Calculated properties

BiTe2Br4 in P-1, 2D sheet, 2L | r2SCAN+D3(BJ) | electron affinity: 5.69 eV
Pb2CdSe3 (10-10) in P-3m1, 7.3 Å thick layer | DFT (PBEsol) | electron affinity: 4.02 eV
InGa4As3Sb2 in R3m, (11-20) surface, 6.3 Å film | hybrid DFT (HSE06) | electron affinity: 4.45 eV
HfSSe in C2/m, 2D sheet, 2L | DFT (r2SCAN) | electron affinity: 5.12 eV
SrZn2P2 in I4/mmm, (101) surface, 11.2 Å film | DFT (PBEsol) | electron affinity: 3.96 eV
Ba2H3I (11-20) in P-3m1, 4.4 Å thick layer | DFT (r2SCAN) | electron affinity: 1.16 eV
K2Mg2Si2O7 (10-10) in P-31m, 13.2 Å thick layer | r2SCAN+rVV10 | electron affinity: 0.54 eV
BaSr2O3 (100) in Immm, 5.5 Å thick layer | r2SCAN+D4 | electron affinity: 1.36 eV
SrLaCuSe3 in P21/m, (010) surface, 10.3 Å film | optB88-vdW | electron affinity: 3.76 eV
MnTa2F12, 2D sheet | r2SCAN+rVV10 | electron affinity: 3.93 eV
SrCuP (11-20) in P-6m2, 6.1 Å thick layer | HISS+SOC (remark: doubtful: this k-mesh is coarse for a metal) | electron affinity: 2.83 eV
ordered Hf0.6Zr0.4S0.4Se1.6 in Cm, 2D sheet, thickness 1 layer | r2SCAN+D3(BJ) | electron affinity: 5.06 eV
LaSnSbO6 in P312, (11-20) surface, 5.3 Å film | DFT (PBEsol) | electron affinity: 4.75 eV
YHOSe (100) in P21/m, 5.1 Å thick layer | DFT (PBEsol) | electron affinity: 2.89 eV
FrCdI3 (001) in C2/m, 12.2 Å thick layer | mBEEF | electron affinity: 2.74 eV
ZrBrCl, neutral Br-on-Cl antisite in a sheet, 36-atom cell | HISS | electron affinity: 3.73 eV